Computed values

- SnSi9 in R3m: PBE lattice parameter a 3.941 Å, lattice constant c 48.53 Å, D_calc 2.835 g/cm³, mean distance to the closest neighbouring atom 2.384 Å, shortest Si nearest-neighbour distance 2.350 Å, largest Si–ligand distance in the first coordination shell 2.613 Å
- monoclinic Ga4SeS3 in Pm, #6: SevenNet-l3i5 (machine-learned potential) E_form -0.6 eV atom⁻¹
- hafnon (HfSiO4): PBE computed lowest direct band-gap energy E_dir 5.988 eV
- orthorhombic V2NbMoO8 in Cmmm, #65, uniaxial strain ∥ [001]: +1.6%, transverse dimensions constant: PBEsol mean distance to the closest neighbouring atom 1.954 Å, shortest V nearest-neighbour distance 1.943 Å, largest V–ligand distance in the first coordination shell 1.972 Å
- In2NAs in R3m, -3% biaxial strain in the (0001) plane, other dimensions held: PBEsol near-Fermi-level density of states (DOS, window half-width ≈ 0.2 eV) 0.201 states/eV per atom, mean magnitude of the group velocity on the Fermi surface 3.815 10⁵ m/s
- TiBr2, nanosheet, +2.4% uniaxial strain along the shortest lattice vector: PBEsol ΔE vs. the undeformed cell 4.104 meV atom⁻¹, σ2D (uniaxial, tensile positive) 1.649 N/m
- WSiGe in P3212: r²SCAN E_form 0.0 eV atom⁻¹
- trigonal MoSeTe in P3m1, #156, (0001)-plane biaxial strain: -1.5%: PET-OMat-S+D3(BJ) (machine-learned potential) ΔE vs. the undeformed cell 5.828 meV atom⁻¹, mean in-plane stress (negative in compression) -2.941 GPa
- Cu2YGaS4 in I-4: PBEsol E_form -0.9 eV atom⁻¹
- rhombohedral Li2ZrWO6 in R3, #146, (0001)-plane biaxial strain: -1.5%: PBEsol (remark: doubtful: the result may have an error that comes from the set-up or the analysis) average electron effective mass 3.07 mₑ
- trigonal Ti2CN in P3m1, #156, ε_[0001] = +1.2%, uniaxial: LDA near-Fermi-level density of states (DOS, window half-width ≈ 0.4 eV) 0.316 states/eV per atom
- Tl6NbAsSe8 in P-43m, -3% biaxial strain in the (001) plane, other dimensions held: HSE06@PBE computed lowest direct band-gap energy E_dir 1.458 eV
- cubic Ba2RuTaO6 in Fm-3m, #225: PBEsol near-Fermi-level density of states (DOS, window half-width ≈ 0.2 eV) 0.352 states/eV per atom, spin polarization around the Fermi energy -74.47 %, largest atomic spin magnetic moment 0.733 μ_B
- tetragonal Na3CuO3 in P42/mnm, #136: SevenNet-l3i5 (machine-learned potential) E_form -1.1 eV atom⁻¹
- triclinic Na2Co5Ge4O14 in P-1, #2: PBE+U lattice parameter a 5.774 Å, unit cell dimension b 7.869 Å, lattice constant c 8.394 Å
- tetragonal BaTiO3 in P4mm, -4.5% uniaxial strain along [001], other dimensions held: rigid-ion Morse (force field) (remark: doubtful) ΔE vs. the undeformed cell 21.34 meV atom⁻¹, uniaxial normal stress (compression negative) -12.79 GPa